Computed values

Task: estimate the r²SCAN result for As substituting for Si at the coincidence interface of Si-terminated CoSi2(111) with bcc Ta(110) (substituting on the most open Si site, one solute atom per 1.22 nm², matched at 5:8 surface cells, rotated by 24.7°, Ta strained by 0.5% and -1.5%) (remark: not checked against measurements; an idealized interface, with no sites tried inside the Ta).
Answer: ΔE_seg from a substitutional site in bulk CoSi₂ (negative = attractive) -0.28 eV

Q: What does r²SCAN give for Cu occupying an interfacial Si site in the coincidence-matched Si-terminated CoSi₂(111)/Ru(0001) heterostructure (interface of 7:13 surface cells, lattices rotated 5.2° relative to each other, Ru strain components 2% and 2%, one Si atom per 0.86 nm² replaced by the solute at 2.5 Å from the interface) (remark: not checked against measurements; an idealized interface, with no sites tried inside the Ru)?
A: The ΔE_seg from a substitutional site in bulk CoSi₂ (negative = attractive) is -0.39 eV.

Task: estimate the r²SCAN result for Al substituting for Co at the coincidence interface of Si-terminated CoSi2(111) with N-terminated wurtzite AlN(000-1) (one solute atom per 1.10 nm², with AlN strained 0.7% and 0.7% to fit a 9:13 surface-cell match at 13.9° rotation) (remark: not checked against measurements; an idealized interface, with no sites tried inside the AlN).
Answer: energy change on moving the solute from a substitutional site in bulk CoSi₂ to the most stable segregation site -2.09 eV

Task: estimate the r2SCAN+rVV10 result for Ru_Si at the coincidence-site-lattice interface between Si-terminated CoSi₂(111) and bilayer graphene (most compressed Si site substituted, 1 solute/1.10 nm², supercell of 3:7 surface cells, relative rotation 10.9°, strain in graphene 0.1% and 0.1%) (remark: not checked against measurements; an idealized interface, with no sites tried inside the graphene).
Answer: ΔE_seg from a substitutional site in bulk CoSi₂ (negative = attractive) -0.15 eV

Task: estimate the r²SCAN result for Cl substitution for Co at the Σ11 (113)[1-10] symmetric tilt GB in fluorite CoSi₂ (solute swapped for a Co atom 3.5 Å from the plane of the boundary, one per 0.94 nm² of boundary area) (remark: not checked against measurements).
Answer: ΔE_seg from a substitutional site in bulk CoSi₂ (negative = attractive) 0.98 eV

Q: What does r²SCAN give for substitution of Si by Zn at the coincidence interface formed by the Si-terminated (111) surface of CoSi₂ and the (0001) surface of β-Si₃N₄ (solute replacing the most compressed Si atom, one per 0.49 nm², 4:1 surface-cell coincidence, 0° rotation, strain on Si₃N₄ -1.2% and -1.2%) (remark: not checked against measurements; an idealized interface, with no sites tried inside the Si3N4; depends on the coverage, as the cell is narrow)?
A: The ΔE_seg from a substitutional site in bulk CoSi₂ (negative = attractive) is 0.07 eV.